DFT results

Task: estimate the TPSSh result for orthorhombic ordered Ba0.25Sr0.5Ca0.25Se (space group Cmmm).
Answer: theoretical Eg^dir 2.726 eV

Q: What does GGA-PBEsol give for cubic TiFeIrIn (space group F-43m)?
A: The DOS within ~0.4 eV of EF is 0.469 states/eV per atom and the maximum zone-centre phonon frequency ω_max of the modelled cell is 269.0 cm^-1.